DFT results

Q: What does r2SCAN+U give for the (11-1) surface of Ni2P2O7 in C2/m (ending in 2 O over P)?
A: The on-site magnetic moment μ of the outermost Ni atoms is 1.63 μ_B.

Task: estimate the r2SCAN+U result for the (001) surface of Al2V4O9 in C2/c (ending in V over 3 O).
Answer: on-site magnetic moment μ of the outermost V atoms 1.29 μ_B

Q: What does r2SCAN meta-GGA give for the (100) surface of Cs3PuO4(OH)2·3H2O in C2/c (ending in half a plane of CsO over H)?
A: The on-site magnetic moment μ of the outermost Pu atoms is 0.95 μ_B.

Q: What does r2SCAN meta-GGA give for the (1-11) surface of Sr2Ru7O18 in P-1 (ending in 2 O (out of SrO6) over half a plane of Ru, half a plane of Ru, SrO4 (out of SrO6) and 3 O)?
A: The on-site magnetic moment μ of the outermost Ru atoms is 0.30 μ_B.

Q: What does r2SCAN+U give for NiSnTeO6(0001) in P-31c, No. 163 (half a layer of NiTe termination above 3 O)?
A: The on-site magnetic moment μ of the outermost Ni atoms is 1.63 μ_B.

Task: estimate the r2SCAN+rVV10 result for RbGdTe4(101) in P4/nbm, No. 125 (Te termination above Te).
Answer: on-site magnetic moment μ of the outermost Gd atoms 7.06 μ_B

Q: What does r2SCAN meta-GGA give for PdGeF6(0001) in R-3, No. 148 (half a layer of Pd termination above 3 F)?
A: The on-site magnetic moment μ of the outermost Pd atoms is 0.00 μ_B.

Q: What does r2SCAN meta-GGA give for the (001) surface of Sr2CuTeO6 in I4/m (ending in half a plane of Sr over O)?
A: The on-site magnetic moment μ of the outermost Cu atoms is 0.64 μ_B.

Q: What does r2SCAN meta-GGA give for MnIn2Zr2S6(10-1) in C2/m, No. 12 (3 S termination above MnIn2Zr2)?
A: The on-site magnetic moment μ of the outermost Mn atoms is 4.27 μ_B.

Task: estimate the r2SCAN+rVV10 result for the (001) surface of EuUI6 in C2/c (ending in 3 I over EuU).
Answer: on-site magnetic moment μ of the outermost Eu atoms 6.70 μ_B and on-site magnetic moment μ of the outermost U atoms 2.27 μ_B

Q: What does r2SCAN meta-GGA give for Sr2Cu3O4Cl2(103) in I4/mmm, No. 139 (half a layer of Cu termination above O2Cl)?
A: The on-site magnetic moment μ of the outermost Cu atoms is 0.05 μ_B.

Task: estimate the r2SCAN+U result for double perovskite Ca2CrSbO6(10-1) (2 O termination above O).
Answer: on-site magnetic moment μ of the outermost Cr atoms 2.21 μ_B

Q: What does r2SCAN+U give for columbite-type NiNb2O6(110) (O termination above O and NiNb)?
A: The on-site magnetic moment μ of the outermost Ni atoms is 1.65 μ_B.

Task: estimate the r2SCAN meta-GGA result for the (100) surface of LaCrSe3 in Pnma (ending in Se over La).
Answer: on-site magnetic moment μ of the outermost Cr atoms 2.96 μ_B

Task: estimate the r2SCAN meta-GGA result for the (11-26) surface of NaVSe2 in R-3m (ending in Se over NaV).
Answer: on-site magnetic moment μ of the outermost V atoms 1.29 μ_B

Task: estimate the r2SCAN meta-GGA result for the (131) surface of GdNiGe3 in Cmmm (ending in NiGe3 over 2 Gd).
Answer: on-site magnetic moment μ of the outermost Gd atoms 7.08 μ_B

Q: What does r2SCAN+U give for the (111) surface of AlWO4 in Cmmm (ending in 2 O over AlW)?
A: The on-site magnetic moment μ of the outermost W atoms is 0.34 μ_B.

Task: estimate the r2SCAN+U result for the (100) surface of TlCrO3 in Pnma (ending in 2 O over TlO).
Answer: on-site magnetic moment μ of the outermost Cr atoms 2.28 μ_B

Task: estimate the r2SCAN meta-GGA result for the (001) surface of YMg2Co in P-1 (ending in Mg over Mg and Y).
Answer: on-site magnetic moment μ of the outermost Co atoms 1.23 μ_B

Q: What does r2SCAN+U give for the (0001) surface of ZnMn3O7 in R-3 (ending in Zn over 7 O)?
A: The on-site magnetic moment μ of the outermost Mn atoms is 2.65 μ_B.

Task: estimate the r2SCAN+U result for BaCo(SeO3)2(100) in Pnma, No. 62 (SeO2 termination above O).
Answer: on-site magnetic moment μ of the outermost Co atoms 2.56 μ_B

Task: estimate the r2SCAN+U result for Fe2TeO6(110) in P4_2/mnm, No. 136 (3 O termination above Fe4Te2O6).
Answer: on-site magnetic moment μ of the outermost Fe atoms 3.80 μ_B

Task: estimate the r2SCAN+U result for double perovskite Ba2NiWO6(110) (2 O termination above Ba2NiWO2).
Answer: on-site magnetic moment μ of the outermost Ni atoms 1.60 μ_B

Task: estimate the r2SCAN meta-GGA result for CrTa2O6(100) in P4_2/mnm, No. 136 (3 O termination above CrTa2).
Answer: on-site magnetic moment μ of the outermost Cr atoms 2.83 μ_B